First-principles data

formula & case & functional & remark & ¹¹⁵In NMR quadrupolar coupling parameter C_Q [MHz] \\
\hline
amorphous InGaZnO4 of low density (4.75 g/cm³) & In atom (bonded to 4 O and 1 H; to 5 O without the defect; 2.23 Å from the defect) at an O vacancy holding one H (charge -1; as H on metal; the missing O was bonded to 2 In and 1 Ga; nearest metals Ga at 1.8 Å, In at 2.2 Å, Zn at 2.7 Å, Ga at 3.0 Å and In at 3.2 Å) & HSE06 on r²SCAN geometries & such values missed their lab check, which had only other elements; a learned potential made the glass; it may ionize in a larger cell; metals trap two of the electrons, and in HSE06 such forms are almost never as stable as charge +1 & 264 \\